DFT results

We ran HSE06@PBE on the monoclinic InGaAlP3(010) surface [Cm] (4.0 Å thick layer) and found that its E_vac − E_VBM is 6.2 eV.
We ran DFT-r2SCAN on the tetragonal RbInTe2(101) surface [I4/mcm] (5.6 Å thick layer) and found that its E_vac − E_VBM is 4.7 eV.